Simulation summary

* tetragonal CuCaAs in I4_1md: MACE-MPA-0 (machine-learned potential) K0 64 GPa
* trigonal Nb2ZrHfN4 in P3m1, W on the Nb site (site 1 of 2), 1/8 substitution: r²SCAN substitutional energy 2.28 eV